## Hf2CN (space group No. 166)
r2SCAN meta-GGA results
bulk modulus B_0: 264 GPa

## Ba2Pt4AgGa3 (space group P-4m2)
r2SCAN meta-GGA results
bare Drude plasma energy: 4.28 eV
lowest principal unscreened plasma frequency: 2.84 eV
lowest plasmon frequency: 11.61 eV
−ε_1/ε_2 at 633 nm: 0.28
solar absorptivity of the opaque material: 40 %
T_vis of a 10 nm film: 35 %

## Na3U2VSe6 (space group C2/m)
r2SCAN meta-GGA results
electron band mass: 8.30 m_0

## pyrite-type PbO2 (space group Pa-3)
r2SCAN meta-GGA results
volume-normalized absorption cross section of a small nanosphere in water (400–700 nm): 7.1 μm²/μm³
volume-normalized absorption cross section of a small nanosphere in water (700–1350 nm): 4.8 μm²/μm³

## BaCo2(PO4)2 (space group No. 148)
r²SCAN+U results
conduction-band density-of-states effective mass: 4.2 m_0
conduction-band effective DOS at 300 K: 2.1e+20 per cm³
gap to the next-higher conduction band in the same spin channel: 0.36 eV
energy separation to the opposite-spin conduction band minimum: 1.77 eV
m_h*: 7.4 m_0
density-of-states mass m_d* for holes: 9.1 m_0

## MgMn4S8 (space group R-3m)
HSE06 hybrid DFT results
computed bandgap: 0.00 eV

## ScRuSn (space group P4/nmm)
r2SCAN meta-GGA results
density of states at the Fermi energy including spin-orbit interaction: 0.62 per eV per atom

## KAgCoCl6 (space group No. 5)
r²SCAN+U+rVV10 results
conduction-band density-of-states effective mass: 14 m_0
conduction-band effective DOS at 300 K: 1.3e+21 per cm³
gap to the next-higher conduction band in the same spin channel: 0.05 eV
m_h*: 6.9 m_0
density-of-states mass m_d* for holes: 12 m_0
valence band effective density of states N_v at 300 K: 9.9e+20 per cm³

## C2H5Cl3O (space group No. 29)
r²SCAN+rVV10 results
hydrostatic pressure coefficient of the energy gap: -27.7 meV/GPa
computed volumetric deformation potential of the energy gap: 0.24 eV
computed direct band gap deformation potential ∂E_g,dir/∂ln V: 0.23 eV
bulk modulus under hydrostatic loading: 8.6 GPa

## CsNpSiS4 (space group No. 2)
r²SCAN+rVV10 shifted to the HSE06 gap results
refractive index at 589 nm at 47° to the c axis: 2.16
refractive index for 589 nm light polarised at an angle of 37° to the b-axis: 2.21
RI at 589 nm (vibration direction 15° from a): 2.28

## TiRhSi (space group P-62m)
r2SCAN meta-GGA results
bulk modulus B_0: 205 GPa

## K3TeCl (space group No. 11)
HSE06 hybrid DFT results
computed minimum vertical gap between the valence and conduction bands: 2.31 eV
computed band gap in the presence of spin-orbit coupling: 2.24 eV
computed SOC-corrected minimum direct gap: 2.24 eV